{"formula": "BeZnO2", "sg": "Pca2_1, no. 29", "case": "Au_i defect", "xc": "r2SCAN, against HSE06's band edges", "min(ET − EV, EC − ET) for the deepest defect level [eV]": 1.13}
{"formula": "AlBeZn3AsS4", "sg": "C2, no. 5", "case": "P_S defect", "xc": "r2SCAN, against HSE06's band edges", "remark": "with a trapped carrier that spread in a larger cell", "min(ET − EV, EC − ET) for the deepest defect level [eV]": 0.38, "acceptor ionization energy ΔEA from the valence band edge [eV]": 0.38}
{"formula": "MgHg3Se4", "sg": "P-43m", "case": "Tc on Hg's site", "xc": "r2SCAN+rVV10, against HSE06's band edges", "min(ET − EV, EC − ET) for the deepest defect level [eV]": 0.31}
{"formula": "Bi2Se2S", "sg": "Pnma", "case": "interstitial H", "xc": "r2SCAN+rVV10, against HSE06's band edges", "min(ET − EV, EC − ET) for the deepest defect level [eV]": 0.14, "donor level below the CBM [eV]": 0.14, "acceptor ionization energy ΔEA from the valence band edge [eV]": 1.40, "defect formation energy of interstitial hydrogen in the +1 charge state for EF at the top of the valence band [eV]": -0.14}
{"formula": "GaAgTeS", "sg": "Cc, no. 9", "case": "H_i defect", "xc": "r2SCAN+rVV10, against HSE06's band edges", "min(ET − EV, EC − ET) for the deepest defect level [eV]": 0.57, "donor level below the CBM [eV]": 0.57, "acceptor ionization energy ΔEA from the valence band edge [eV]": 1.06, "defect formation energy of interstitial hydrogen in the +1 charge state for EF at the top of the valence band [eV]": 0.80}
{"formula": "B2AsP", "sg": "I-42d, no. 122", "case": "H_i defect", "xc": "r2SCAN+rVV10, against HSE06's band edges", "min(ET − EV, EC − ET) for the deepest defect level [eV]": 0.80, "donor level below the CBM [eV]": 0.80, "acceptor ionization energy ΔEA from the valence band edge [eV]": 1.06, "defect formation energy of interstitial hydrogen in the +1 charge state for EF at the top of the valence band [eV]": 2.31}
{"formula": "AgLi2I3", "sg": "C2/m, no. 12", "case": "Te_I defect", "xc": "r2SCAN+rVV10, against HSE06's band edges", "min(ET − EV, EC − ET) for the deepest defect level [eV]": 1.11, "acceptor ionization energy ΔEA from the valence band edge [eV]": 1.11, "defect capture barrier Eb (classical) [eV]": 1.72, "acceptor PL peak energy [eV]": 1.93}